Computed values

We ran HSE06 hybrid DFT on Pt5Ag3 [Amm2, orthorhombic] ((001) in-plane biaxial strain of +1%) and found that its density of states within about 0.2 eV of the Fermi level is 0.579 states/eV per atom.